Calculated properties

crystal, space group, system, method, remark, result
TaPt, Pmma, -, HISS, "doubtful: the average over energy may be far from the value at the Fermi level itself, and can even change the other way", density of states within about 0.2 eV of the Fermi level 0.614 states/eV per atom
FeSi2, Fm-3m, -, DFT (PBEsol), -, density of states within about 0.2 eV of the Fermi level 0.863 states/eV per atom; mean Fermi velocity 4.117 10⁵ m/s
Ba2Cu2In, Immm, -, HSEsol, -, density of states within about 0.2 eV of the Fermi level 0.582 states/eV per atom
orthorhombic NiGe, -, -0.8% biaxial strain in the (010) plane, DFT (r2SCAN), -, "density of states within about 0.2 eV of the Fermi level 0.298 states/eV per atom; energy relative to the unstrained cell 0.729 meV/atom; mean in-plane stress, positive in tension -1.335 GPa"
Ir2PtAl4, R-3m, -, TM, -, density of states within about 0.2 eV of the Fermi level 0.260 states/eV per atom
YIrCoSi2, I-4m2, -, DFT (PBEsol), -, density of states within about 0.2 eV of the Fermi level 0.419 states/eV per atom; shear modulus (Hill average) 103.8 GPa; Young's modulus (Hill average) 259.6 GPa; elastic constant C11 289.6 GPa; elastic constant C12 128.9 GPa; elastic constant C13 107.7 GPa
Mo2InC, R3m, -, DFT (PBEsol), -, density of states within about 0.2 eV of the Fermi level 0.580 states/eV per atom; mean Fermi velocity 4.449 10⁵ m/s; shear modulus (Hill average) 100.4 GPa; Young's modulus (Hill average) 256.0 GPa; elastic constant C11 318.5 GPa; elastic constant C12 105.7 GPa
ScCu4ZnAl2, P4/mmm, -, DFT (PBEsol), -, density of states within about 0.2 eV of the Fermi level 0.390 states/eV per atom; shear modulus (Hill average) 44.66 GPa; Young's modulus (Hill average) 119.3 GPa; elastic constant C11 215.1 GPa; elastic constant C12 39.63 GPa; elastic constant C13 112.5 GPa
Hf2ZnGa, Fm-3m, -, vdW-DF3-opt2, -, density of states within about 0.2 eV of the Fermi level 0.855 states/eV per atom; mean Fermi velocity 3.723 10⁵ m/s
V6RuMo, P4/mmm, -, DFT (LDA), -, density of states within about 0.2 eV of the Fermi level 0.882 states/eV per atom
ZrPd2In, P63/mmc, -, hybrid DFT (HSE06), -, density of states within about 0.2 eV of the Fermi level 0.502 states/eV per atom
Ti3Si5, P-62m, on the lattice of Sc3Si5, DFT (r2SCAN), -, density of states within about 0.2 eV of the Fermi level 0.739 states/eV per atom
Na2AgAuSe2, P-6m2, -, v2-sregTM, -, density of states within about 0.2 eV of the Fermi level 0.034 states/eV per atom
WMo2Pt, P42/mmc, on the lattice of TiMo2Pt, hybrid DFT (HSE06), -, density of states within about 0.2 eV of the Fermi level 0.702 states/eV per atom
Sc2CrN3, I4/mmm, -, DFT (PBEsol), not the ground state, density of states within about 0.2 eV of the Fermi level 0.318 states/eV per atom; spin polarisation near the Fermi level 66.15 %; shear modulus (Hill average) 166.8 GPa; Young's modulus (Hill average) 398.7 GPa; elastic constant C11 452.3 GPa; elastic constant C12 117.3 GPa
VSb2, I4/mcm, -3% biaxial strain in the (110) plane, DFT (r2SCAN), -, "density of states within about 0.2 eV of the Fermi level 0.663 states/eV per atom; energy relative to the unstrained cell 28.44 meV/atom; mean in-plane stress, positive in tension -8.114 GPa"